An O atom (bonded to 1 In and 2 Ga; 3.05 Å from the defect) at an O vacancy (charge 0; the missing O was bonded to 2 In and 1 Ga; nearest metals Ga at 1.6 Å, In at 2.2 Å, In at 2.6 Å, Ga at 3.0 Å and In at 3.6 Å) in amorphous In-Ga oxide (In:Ga = 3:1) was studied in LAK on r2SCAN geometries (remark: such values missed their lab check; a learned potential made the glass), where its C_Q(¹⁷O) equals 4.72 MHz.